DFT results

Within r2SCAN+U, Tl4AgNp3O12 [Im-3m] is found to have a formation energy from the elements of -2.05 eV per atom.
Within r2SCAN, La3FeInS7 [P63] is found to have an In 5s-band center vs. VBM (occupied states) of -7.18 eV, a per-atom electron population of the occupied In(5p) states of 1.5, a per-atom electron population of the occupied S(3p) states of 4.7 and a S 3p-band center vs. VBM (occupied states) of -2.92 eV.
Within r2SCAN, La3Pt2Cu4 [C2/m] is found to have a PDOS(EF) of lanthanum 5d orbitals per eV per atom of La of 1.10, a PDOS(EF) of lanthanum 4f orbitals per eV per atom of La of 0.10, a PDOS(EF) of platinum 5d orbitals per eV per atom of Pt of 0.18 and a PDOS(EF) of copper 3d orbitals per eV per atom of Cu of 0.090.
Hf4RhIr2 [R-3m] was studied in r2SCAN, where its Drude plasma energy ħΩ_p equals 4.21 eV, its vF,rms equals 4.71 ×10⁵ m/s, its interconnect figure of merit ρλ equals 14.5 ×10⁻¹⁶ Ω m², its lowest plasma frequency ωp equals 4.10 eV, its largest intraband plasma frequency equals 4.42 eV and its ρλ product along the best axis equals 12.9 ×10⁻¹⁶ Ω m².
RbPbScF6 [Imma] was studied in r2SCAN, where its average partial charge on rubidium by Bader partitioning equals 0.93 e, its average partial charge on lead by Bader partitioning equals 1.62 e, its average partial charge on scandium by Bader partitioning equals 2.23 e and its average partial charge on fluorine by Bader partitioning equals -0.80 e.
Within r2SCAN+U, TlNpSnBr6 [P-31c] is found to have an avg. Bader vol. (Tl) of 35.0 Å3, an avg. Bader vol. (Np) of 22.4 Å3, an avg. Bader vol. (Sn) of 23.8 Å3 and an avg. Bader vol. (Br) of 43.1 Å3.
Within r2SCAN, Ni3Co2Te8 [C2/m] is found to have a theoretical electronic band gap of 0.00 eV.
La3Cu4Ga4 [Immm] was studied in r2SCAN, where its Drude plasma energy ħΩ_p equals 3.81 eV, its vF,rms equals 3.87 ×10⁵ m/s, its interconnect figure of merit ρλ equals 14.1 ×10⁻¹⁶ Ω m², its lowest plasma frequency ωp equals 2.87 eV, its largest intraband plasma frequency equals 4.30 eV and its ρλ product along the best axis equals 10.7 ×10⁻¹⁶ Ω m².
Within r2SCAN, Sc4AuC2S [P-6m2] is found to have a ρλ product along the least favorable axis of 165 ×10⁻¹⁶ Ω m² and a transport spin polarization Pt of 6 %.
Within r2SCAN+U+rVV10, Cs2NaCrCl6 [Fm-3m] is found to have an elastic constant C11 of 52.5 GPa, an elastic constant C12 of 14.8 GPa and an elastic constant C44 of 15.5 GPa.
Within r2SCAN, Ba8PtAu2Zn [P2/m] is found to have a formation energy from the elements of -0.47 eV per atom.
Within r2SCAN, LaY2Pt9 [R-3m] is found to have a real permittivity ε′ at 633 nm of -2.6 and an imaginary part of the dielectric function at 633 nm of 28.